First-principles data

hybrid DFT (HSE06) gives a Li_i center in α-Ga2O3 in R-3c, no. 167 a distance from the Li atom to its nearest neighbour, O (charge +1) of 1.99 Å.
DD-RSH-CAM gives Li on Zn's site in wurtzite ZnO in P63mc a distance from the Li atom to its nearest neighbour, O (charge +1) of 1.86 Å, a displacement of the Li atom from the lattice site (charge +1) of 0.36 Å, a distance from the Li atom to its nearest neighbour, O (charge 0) of 1.89 Å, a displacement of the Li atom from the lattice site (charge 0) of 0.31 Å, a distance from the Li atom to its nearest neighbour, O (charge -1) of 1.97 Å and a displacement of the Li atom from the lattice site (charge -1) of 0.01 Å.
DFT (r2SCAN) gives a Li_i center in ferroelectric orthorhombic HfO2 (remark: this charge state isn't settled) a distance from the Li atom to its nearest neighbour, O (charge -1) of 1.80 Å.